First-principles data

Crystal & Case & Theory & Remark & Al 2p3/2 binding energy shift relative to the substrate peak [eV] \\
\hline
AlN(101̄0) (clean surface) & surface Al atom (bonded to 4 N; level with the adsorbate-free surface's top heavy atom) beside reacted F2 (split into 2 × F (on Al)), coverage 1.08 per nm² & PBEsol ΔSCF on r2SCAN+rVV10 geometries & its lab check passed, but had no case like this; other products may be lower & 0.31 \\